DFT results

We ran r2SCAN on CrPoI (space group C2/m) and found that its magnetization μ_0M (r2SCAN) is 0.00 T.